MACE-MPA-0 (machine-learned potential) predicts that monoclinic MgZnO₂ [Cm, No. 8] has a cell volume per atom of 12.3 Å3/atom.
SevenNet-0 (machine-learned potential) gives NaIF [I4/mmm] a cell volume per atom of 23.3 Å3/atom.
r²SCAN gives Ir7Sn [Fm-3m] (+1.6% uniaxial strain along [110]) a cell volume per atom of 15.0 Å3/atom.
PET-OMat-S (machine-learned potential) predicts that monoclinic TiCr₃C₂N₂ [C2/m, No. 12] has a cell volume per atom of 8.8 Å3/atom.
r²SCAN gives orthorhombic TiRu₃ [Imm2, No. 44] a cell volume per atom of 14.0 Å3/atom.
rVV10 predicts that triclinic C₁₂H₄P₂Se₂ [P1̄, No. 2] (at 4 GPa) has a cell volume per atom of 11.9 Å3/atom.
HSE06 predicts that tetragonal La₃Au₂ [P4/mbm, No. 127] has a cell volume per atom of 29.6 Å3/atom.
PET-MAD-S 1.6 (machine-learned potential) predicts that BaSrHfS4 [P21/m] has a cell volume per atom of 28.9 Å3/atom.